Computed values

H_fcc/Ru(0001) at θ_H = 1, Si atom (in a molecule with no bond to the surface; bonded to N and 3 C) of intact adsorbed SiMe3(NMe2), surface concentration Γ = 0.99 nm⁻² by r2SCAN ΔSCF on r2SCAN+rVV10 geometries (remark: not checked against measurements) => initial-state part of the Si 2p3/2 shift (relative to Si bonded to N and 3 C in gaseous SiMe3(NMe2), after adding the adsorbate-free surface's work function) 0.61 eV
CuAu-ordered AlGaAs2 (P-4m2, No. 115), Ir(Ga) center, atomically ordered alloy by HSE06 => zero phonon line (hole capture at charge -1) 1.00 eV, relaxation energy (hole capture at charge -1) 0.15 eV, mean phonon energy (hole capture at charge -1) 31 meV, lower bound on the Huang Rhys factor (hole capture at charge -1) 4.9, classical barrier to nonradiative capture (hole capture at charge -1) 1.20 eV, emission peak if radiative (hole capture at charge -1) 0.85 eV
the reaction SiH2I2* → SiH2I* + I* on Si-terminated MnP-type RhSi(011) (axes b < a < c) precovered with 4.4 PF3 per nm², 1.58 nm² cell by RPBE//rev-vdW-DF2 (remark: it binds differently on the clean surface) => energy of the transition state less that on the clean surface, both relative to the gas 1.65 eV
α-quartz SiO2(10-10) surface with 7.6 vicinal Si-OH groups per nm², etch step (*O)3Si(OH) + HF(g) → (*O)2SiF(OH) + *OH (HF breaking the Si-O back bond), A_cell = 1.31 nm² by r2SCAN+rVV10 => Si-F distance at the transition state (a bond that the reaction forms) 1.88 Å, O-H distance at the transition state (a bond that the reaction forms) 1.04 Å, F-H distance at the transition state (a bond that the reaction breaks) 1.43 Å, Si-O distance at the transition state (a bond that the reaction breaks) 1.85 Å, lower bound on the transition state's imaginary frequency 218 cm-1
O_i near the a-Al2O3/a-InGa3Zn2O8 interface, site 2.2 Å deep on the a-InGa3Zn2O8 side of interface 1, coordination 1 Al + 1 In + 1 Zn for q = +2, 2 Al + 1 Ga + 1 Zn for q = -2 by HISS (remark: one site in one model; shallow levels aren't counted; includes a wider rearrangement of the stack; the defect moves or rebonds away from this site; its depth differs with its charge) => stable charge with the Fermi level at the VBM of amorphous InGa3Zn2O8 2 e, stable charge with the Fermi level at the CBM of amorphous InGa3Zn2O8 -2 e
interstitial H near the interface of amorphous SiO2 on β-Ga2O3(010), 1.6 Å into the amorphous SiO2 from interface 2, bonded to 1 O at charge +1, bonded to 1 Ga at charge -1 by r2SCAN (remark: one site in one model; one charge is only metastable; the H stays a proton, with its electrons on the stack's own atoms; the same calculation in HSE06 missed its lab check) => transition level above valence band of β-Ga2O3 (+1/0) 3.42 eV
gold at the Σ5 (310)[001] symmetric tilt grain boundary in bcc molybdenum, area per solute atom of 0.78 nm² by r2SCAN (remark: only its sign was checked against measurements) => Rice-Wang change in the work of separation per solute atom (negative if embrittling) (solute at its most stable site on either fracture surface) -1.54 eV, change in the work of separation per area (solute at its most stable site on either fracture surface) -0.31 J/m²
(2×1)-reconstructed silicon (100) surface with one fluorine atom bonded to each dimer atom, one impact of a neutral 50 eV Ar atom, incident at 75° from the normal, on a line that passes 1.24 Å from F 1.5 Å above the top and 0.74 Å from F 1.5 Å above the top, slab at 0 K by PBEsol on r2SCAN geometries (remark: not checked against measurements; one trajectory, not a mean) => lasting energy change (of the relaxed slab and whatever left it, at rest, over the untouched slab and the free projectile) 1.04 eV
amorphous phase of Ta2O5, reaction Ta-O + HBr → Ta-Br + H-O of one molecule with one Ta-O bond, single typical site: bond length 1.93 Å, Ta under attack with 5 O neighbors, departing O with 2 Ta neighbors and a bond angle of 135° by r2SCAN on r2SCAN+rVV10 geometries (remark: not checked against measurements; a learned potential made the glass; other bonds change too; the search is unsure in glasses with a metal; includes a lasting rearrangement of the glass) => energy of the molecule beside the bond before it reacts (relative to the free gas and the empty glass) 3.10 eV
Lu-substituted GaN in the layered hexagonal phase, kept flat, with Lu at 33.3% cation-site occupancy, pinned to the wurtzite polymorph's (0001) surface mesh, biaxial in-plane strain of +1%, cation disorder from a single Ga32Lu16N48 SQS by PBEsol (remark: not checked against measurements) => lattice constant a 3.393 Å, lattice constant c 4.905 Å
zinc-blende gallium antimonide, As(Ga) center by DD-RSH-CAM (remark: an unsure finite-size correction; unreliable, as a larger cell changes the relaxation energy greatly) => relaxation energy (electron capture at charge +1) 0.12 eV
amorphous In-Zn oxide (In:Zn = 5:1), O atom (neighbours In at 2.08 Å (which has 5 O), In at 2.14 Å (5 O), In at 2.20 Å (6 O), Zn at 2.28 Å (5 O); 3.66 Å from the defect) at an O vacancy holding two H (charge 0; as two H on metals; the missing O was bonded to 3 In; nearest metals In at 1.8 Å, In at 2.2 Å, In at 2.3 Å, In at 3.1 Å and In at 3.3 Å) by LAK on r2SCAN geometries (remark: such values missed their lab check; a learned potential made the glass; includes a lasting rearrangement of the glass) => quadrupole coupling C_Q of ¹⁷O 3.30 MHz, field-gradient asymmetry η 0.42